Within SevenNet-0+D3(BJ) (machine-learned potential), a neutral Sc-on-Sb antisite (site 2 of 5) in ScSb₅Se₃Te₆ (P1, #1) (relative to the pure elements, supercell of 30 atoms) is found to have a defect formation energy of -2.89 eV.

Within HSE, a neutral Ge-site vacancy (5-fold site) in BaMg₄Ge₃ (P4/mmm, #123) (relative to the pure elements, supercell of 32 atoms) (remark: doubtful: it includes the strain energy of another functional's geometry) is found to have a defect formation energy of 1.99 eV.

A neutral O-site vacancy (site 3 of 4) in La₅Sn₂O₁₂ (C2/m, #12) (relative to the pure elements, supercell of 38 atoms) was studied in DFT-LDA (remark: doubtful: it includes the strain energy of another functional's geometry), where its defect formation energy equals 0.53 eV.

Neutral H in an interstitial position in SrNiTeO₆ (P312, #149) (relative to the pure elements, supercell of 27 atoms) was studied in optB86b-vdW (remark: doubtful: it includes the strain energy of another functional's geometry), where its defect formation energy equals -0.48 eV.